At the hybrid DFT (HSE06) level, a two-dimensional (2D) nanosheet of TiSeTe (remark: doubtful) shows an ionization potential of 5.9 eV.

According to SCAN, PtPbSi (platinum lead silicide) [No. 216] has a calculated band gap of 0.0 eV.

According to GFN1-xTB (tight binding), CSi7 [No. 38] has a volume of 19 Å³ per atom.

According to DFT (r2SCAN), Fe2Co4TlGa intermetallic [No. 166] (remark: doubtful: it includes the strain energy of another functional's geometry) has a formation energy of 0.0 eV per atom.

According to PBE0@PBE, chalcopyrite NaPN2 [No. 122] (-2.4% biaxial strain in the (001) plane, other dimensions held) has a calculated band gap of 6.9 eV.

According to DFT (PBEsol), Hf4NbN5 [I4/mmm] (remark: doubtful: it includes the strain energy of another functional's geometry) has a formation energy of -1.8 eV per atom.

At the DFT (PBEsol) level, 8H-silicon carbide (-1% biaxial strain in the (0001) plane) shows a calculated band gap of 1.6 eV. As measured, unstrained SiC (8H, P63mc) has a band gap of 2.86 eV (indirect, exciton gap).

At the DFT (LDA) level, Ti2MnIr intermetallic [No. 123] shows a formation energy of -0.7 eV per atom.

At the PET-OMat-S (machine-learned potential) level, Ga2AlP2As [P3m1] shows a lowest optical phonon at the zone centre (negative if imaginary) of 67.26 cm⁻¹.

According to DFT (LDA), ReMn2Sn intermetallic [No. 225] (remark: doubtful) has a density of states within about 0.2 eV of the Fermi level of 0.895 states/eV per atom and a mean Fermi velocity of 2.311 10⁵ m/s.

According to DFT (PBEsol), Ta4MoC5 (tantalum molybdenum carbide) [No. 166] has a density of states within about 0.2 eV of the Fermi level of 0.357 states/eV per atom.

At the DFT (PBE) level, Zr3CN2 [C2/m] shows a lattice constant a of 17.01 Å, a lattice constant b of 3.277 Å, a lattice constant c of 5.675 Å, a density of 6.983 g/cm³, a mean distance to the nearest neighbour of 2.301 Å and a β of the conventional cell of 109.4 °.